Computed values

ZrO2(-111) (monoclinic, fluorinated surface, 18.0 F/nm²), reaction Zr* + 4 F* + 4 Si(CH3)3(OCH3)(g) → Zr vacancy + Zr(OCH3)4(g) + 4 SiF(CH3)3(g) at a top Zr atom (originally bonded to already come out onto the surface, 6.4 Å from its site, and has 6 F), on a reconstructed surface, cell area 1.33 nm² by rev-vdW-DF2//r²SCAN+rVV10 (remark: r2SCAN+rVV10 missed its lab check on which materials etch; the surface has many rebuilt forms, and lower ones may exist; the surface is metastable, as it has a lower form) => overall ΔE per removed atom 1.81 eV